First-principles data

1. methylated amorphous SiO2 with 2.8 Si-CH3/nm² and 1.4 OH/nm² (model of SiOCH), reaction CHO2* + H2 → HCOOH + H* at a full inhibitor layer of HCOOH (bound by HCOOH + OH* → CHO2* + H2O; 1.4 per nm²), at a gas pressure of 10 Pa, in a 1.45 nm² simulation cell: transition-state theory on optB88-vdW//r²SCAN+rVV10 (remark: r2SCAN+rVV10 missed its lab check on layers' densities and losses; one patch of a glass that a learned potential made; the loss may only thin the layer; the slab may have a lower form) log10 of the site-normalized net reaction rate in s⁻¹ at 150 °C, with competing channels neglected -19.7, log10 of the site-normalized net reaction rate in s⁻¹ at 250 °C, with competing channels neglected -15.6, log10 of the site-normalized net reaction rate in s⁻¹ at 350 °C, with competing channels neglected -12.8, log10 of the site-normalized net reaction rate in s⁻¹ at 450 °C, with competing channels neglected -10.7
2. reduced-density amorphous InGaZnO4 (ρ = 4.75 g cm⁻³), metal with a share of the trapped electrons at an O vacancy holding one H (charge -1; with two electrons trapped on metals): r²SCAN ΔSCF (remark: not checked against measurements; a learned potential made the glass; some sites may ionize in a larger cell; some sites aren't minima in HSE06; most sites are probably less stable than at charge +1) 1σ spread of the Ga 2p core-level binding-energy shift over 5 sites where that atom is Ga 0.39 eV
3. amorphous In-Ga-Zn oxide (In:Ga:Zn = 1:3:2), In atom (bonded to 6 O; 3.47 Å from the defect) at an O vacancy holding one H (charge +1; as H on metal; the missing O was bonded to 2 Ga and 1 Zn; nearest metals Ga at 1.7 Å, Zn at 1.9 Å, Ga at 2.1 Å, Ga at 2.9 Å and In at 3.5 Å): HSE06 on r²SCAN geometries (remark: such values missed their lab check, which had only other elements; a learned potential made the glass) ¹¹⁵In quadrupole coupling C_Q (eQV_zz/h) 321 MHz
4. O-vacancy defect in a-In-Ga-Zn-O of metal composition In:Ga:Zn = 4:1:1 (atomic), 174-atom supercell, sample 5, EF at the CBM, referenced to ½O2: HSE06 (remark: a learned potential made the glass; not checked against measurements; corrected for the glass's own relaxation) ΔEf of the most stable configuration among the sites, q = +2 1.59 eV
5. In-Ga-Zn oxide (amorphous, 2:1:1 metal atomic ratio), Ga atom (bonded to 4 O; 3.80 Å from the defect) at an O vacancy holding two H (charge +2; as one H on metal and a hydroxyl; the missing O was bonded to 3 In and 1 Zn; nearest metals Zn at 1.8 Å, In at 2.1 Å, In at 2.4 Å, In at 2.4 Å and Ga at 3.8 Å): r2SCAN (remark: such values missed their lab check; a learned potential made the glass) ⁷¹Ga quadrupole coupling constant (C_Q) 25.4 MHz, quadrupole asymmetry parameter η 0.37
6. orthorhombic RhSi (rhodium monosilicide) [Pnma], Ni substitutional on Rh (Ni(Rh)): LAK + defect scattering theory (remark: not checked against measurements; only the initial slope, as a whole at.% may add far less) Tr(Δρ0)/(3c) (c → 0) 52.4 μΩ cm per at.%
7. perfect crystal of fcc Ir, uniaxial extension normal to (111), 0 K, transverse dimensions held constant, no shearing, minimal periodic cell forbids slip, + = tension: RPBE stress along the loading direction at 0% strain 0.2 GPa, stress along the loading direction at 3% strain 17.1 GPa, stress along the loading direction at 6% strain 29.6 GPa, stress along the loading direction at 9% strain 38.3 GPa, stress along the loading direction at 12% strain 43.8 GPa, stress along the loading direction at 15% strain 46.6 GPa
8. In-Ga-Zn oxide (amorphous, 4:2:3 metal atomic ratio), In atom (bonded to 6 O; to 4 O without the defect; 2.76 Å from the defect) at interstitial H (charge +1; as a hydroxyl; nearest metals Zn at 2.4 Å, Zn at 2.5 Å, Zn at 2.6 Å, In at 2.8 Å and In at 3.6 Å): r2SCAN (remark: not checked against measurements; a learned potential made the glass; includes a lasting rearrangement of the glass; without the cell's charged background, about 0.2 eV higher per unit of positive charge; with the core hole its sign may differ) In 1s binding energy shift in the initial-state approximation, relative to the In mean in the pristine film 0.00 eV, defect-induced initial-state shift in the In 1s binding energy of the same atom 0.01 eV
9. amorphous In-Ga-Zn oxide (In:Ga:Zn = 5:1:3), O atom (bonded to 2 In, 1 Ga and 1 Zn at 1.96 to 2.53 Å), defect-free, quenched sample 4: r²SCAN with semicore states (remark: such values missed their lab check; a learned potential made the glass; the sign means little, as η is near 1) electric quadrupole coupling constant C_Q of the O-17 nucleus 2.68 MHz
10. fluorinated rutile SnO2(110) surface with 4.7 terminal and 4.7 bridging F atoms per nm², etch step *SnF + *O + HF(g) + H2O(g) → *SnF-F + *O-H + H2O(g) (HF splitting its H-F bond over SnF and O, with H2O as the proton's relay), 1.29 nm² supercell: r²SCAN+rVV10 (remark: sensitive to the slab's thickness; the saddle covers only a later part of the step) ZPE(TS) − ZPE(IS), with IS the start of the reaction path 0.02 eV, zero-point contribution to the energy of the transition state above the separated reactants 0.22 eV
11. amorphous SiCN:H with a hydrogen content of 39 at.% (simulation cell Si36N22C28H54), one triplet O2 molecule, diffusion bottleneck in a single cell, its center 1.9 Å from the closest atom of the guest-free glass, closest contact d(O–H) = 2.30 Å: rev-vdW-DF2 on r²SCAN+rVV10 geometries (remark: not checked against measurements; the glass is a bond-switching model; the search can miss sites where the gas takes an electron or reacts) activation energy for permeation, from the gas phase to the top of the easiest path through the glass 0.06 eV, percolation barrier for diffusion through the glass, measured from the deepest site 0.32 eV
12. Al in place of Hf paired with a vacancy of O at the 180° domain wall on (010) in polar orthorhombic (Pca21) HfO2, with the tetragonal pattern kept and the polar layers in register, charge +1, defect at (0, 0, 0) and (-0.25, -0.25, 0.25) of the non-polar parent's cell, 3-fold O site, one defect per 53 Å² of wall: PBEsol on r²SCAN+rVV10 geometries (remark: not checked against measurements; the wall slides freely from some places; the wall is held partway through a step, so it depends on the defects' spacing; uncorrected for its images' field, which can attract the wall) trapping energy of the defect at the domain wall, positive if attractive 1.143 eV
13. aqueous-phase [VO(O2)(OH)2]−, roughly square pyramidal, singlet, ligand bound by 2 O; ligand, in any protonation state: peroxide: ωB97M-V/SMD//B3LYP-D4 with no outer waters lowest Wiberg bond order from V to the ligand's O 0.69, highest Wiberg bond order from V to the ligand's O 0.70, vanadium–oxo Wiberg bond order (WBO) 1.87, WBI(V–OH) 0.80
14. zincblende AlN with 41.7% Cr cation substitution, stress-free, Al28Cr20N48 SQS supercell, one configuration: r2SCAN (remark: the same calculation in HSE06 missed its lab check; an electronic state is unsure; a structure has almost no gap, so the k-mesh may be too coarse) calculated bandgap energy (counting any defect levels) 0.00 eV
15. the gas-phase oxidative addition CoCp(CO) + H2O → CoHCp(OH)(CO): CCSD(T)//ωB97X-D3(BJ) (remark: the same calculation in ωB97M-V missed its lab check on activation energies; a large T1 diagnostic; its basis overbinds saddles with such heavy atoms, so the barrier is probably too low) activation enthalpy at 298 K relative to the separated reactants on the singlet surface 47.8 kJ mol⁻¹
16. clean Ru(0001), C atom (in C4CrO4; bonded to O and Cr, and to Ru of the surface) of reacted Cr(CO)6 (split into C4CrO4 (on Ru) and 2 × CO (on Ru)), θ = 0.99 nm⁻²: r²SCAN on r²SCAN+rVV10 geometries (remark: other products may be lower) initial-state Bader charge of C (no core hole) 0.57 e, final-state Bader charge of C, including the core-hole charge -0.10 e, extra electrons in the adsorbate's Bader volumes with the core hole relative to the ground state (overestimate of charge transfer) 1.04